Calculated properties

Calculations on hcp Xe (space group P63/mmc) with r2SCAN+rVV10 yield a heat of formation of -0.17 eV per atom.

With DFT-r2SCAN, we obtain for Mg2BeSi3P6 (space group I-42d) a heat of formation of -0.45 eV per atom.

Calculations on orthorhombic Sc2W3O12 with DFT-r2SCAN yield a heat of formation of -2.79 eV per atom. As measured, it has a formation enthalpy of -4657 kJ/mol.

With r2SCAN+U, we obtain for NiPtO2 (space group R-3m) a heat of formation of -0.90 eV per atom.

With r2SCAN+rVV10, we obtain for LiGaGeSi4As2 (space group R3m) a heat of formation of -0.19 eV per atom.

With r2SCAN+rVV10, we obtain for TlPrTe2 (space group R-3m) a heat of formation of -1.26 eV per atom.

With DFT-HSE06, we obtain for Al4Si3O12 (space group I-42d) a heat of formation of -3.02 eV per atom.

With r2SCAN+rVV10, we obtain for BaPrCuS3 (space group Cmcm) a heat of formation of -1.95 eV per atom.

With r2SCAN+U, we obtain for Zn2NiO4 (space group Imma) a heat of formation of -1.27 eV per atom.

Calculations on Ni2GaAl2 (space group P3m1) with DFT-r2SCAN yield a heat of formation of -0.58 eV per atom.

Calculations on YScTe2Se2 (space group P21/c) with DFT-r2SCAN yield a heat of formation of -1.52 eV per atom.

Calculations on NaGaTe3 (space group Pnma) with r2SCAN+rVV10 yield a heat of formation of -0.57 eV per atom.

With r2SCAN+U, we obtain for Cu3ScO6 (space group Cmmm) a heat of formation of -1.35 eV per atom.

Calculations on ScSI (space group Pmmn) with DFT-r2SCAN yield a heat of formation of -1.88 eV per atom.

Calculations on NbReS4 (space group Pmma) with HSE06+D3 yield a heat of formation of -1.03 eV per atom.

With r2SCAN+rVV10, we obtain for BaBeI4 (space group Pnma) a heat of formation of -1.33 eV per atom.

With r2SCAN+rVV10, we obtain for NaLiGa6Sn2P8 (space group P3m1) a heat of formation of -0.45 eV per atom.

With DFT-r2SCAN, we obtain for Ir4Cu (space group R-3m) a heat of formation of 0.03 eV per atom.

Calculations on Hf3TiO8 (space group P-43m) with DFT-PBEsol yield a heat of formation of -3.42 eV per atom.

Calculations on Ba4Bi3HgO12 (space group R-3c) with r2SCAN+rVV10 yield a heat of formation of -1.96 eV per atom.

With DFT-r2SCAN, we obtain for Y3IrO6 (space group R-3) a heat of formation of -3.05 eV per atom.

With r2SCAN+rVV10, we obtain for TmScRh2Te2 (space group P-4m2) a heat of formation of -1.23 eV per atom.

Calculations on Ba3Th3Au6Sb8 (space group R3) with r2SCAN+rVV10 yield a heat of formation of -0.89 eV per atom.

With DFT-r2SCAN, we obtain for MgNb6In (space group Pm-3) a heat of formation of 0.10 eV per atom.